According to r²SCAN, KAgZnS2 (P2/c) has a mass density of 3.770 g/cm3, a mean nearest-neighbour distance of 2.561 Å, a unit-cell edge length a of 7.225 Å, a lattice parameter b of 6.343 Å, a unit-cell parameter c of 5.802 Å and an angle between the a and c axes of the conventional cell of 113.6 degrees.